Calculated properties

We ran r²SCAN on orthorhombic BaGe2O5 in No. 64 and found that its net spin moment is 0.00 μB per atom.
We ran r2SCAN+rVV10 on orthorhombic AsNa2Te2 in No. 19 and found that its net spin moment is 0.00 μB per atom.
When orthorhombic Ni2SiTm6 in No. 71 is calculated with r²SCAN (remark: 4f moments left out; the magnetic order is undecided), the net spin moment is 0.02 μB per atom.
When tetragonal HNb4O5Rb in No. 123 is calculated with r²SCAN, the net spin moment is 0.00 μB per atom.